* hexagonal TiTe2 (titanium ditelluride) [P6_3mc, no. 186], 2D sheet, 3 layers: r²SCAN+D3(BJ) cleavage energy 0.42 J/m²
* tetragonal HfTa5Mo4 [P4/mmm, no. 123], (1 1 0) face, 9.1 Å film: MS-PBEl work function 4.44 eV
* orthorhombic Mo2Rh5Co [Amm2, no. 38]: HSE03 density of states within about 0.4 eV of the Fermi level 0.531 states/eV per atom, spin polarisation near the Fermi level 6.80 %, largest spin moment on one atom 2.258 μB
* monoclinic ordered Sr0.75Ca0.25O3 [C2, no. 5]: HSE06 mean distance from Sr to its 12 nearest neighbours 2.794 Å, mean distance from Ca to its 12 nearest neighbours 2.714 Å
* tetragonal Fe5PtPd3Ni [P4mm, no. 99], (1 1 0) face, 7.5 Å film: r²SCAN net magnetic moment 1.80 μB per atom
* La5AuSn2 [Pbam]: BEEF-vdW density of states within about 0.4 eV of the Fermi level 1.136 states/eV per atom
* tetragonal KNaLaNbO5 [P4/nmm, no. 129], (1 0 0) face, 8.6 Å film: r²SCAN ionization potential 4.56 eV
* orthorhombic LaRu2GeN [Cmcm, no. 63], neutral Ge vacancy (V(Ge)), 30-atom cell: r²SCAN mean outward shift of the defect site's first shell of neighbours -0.121 Å, largest shift of a host atom 0.318 Å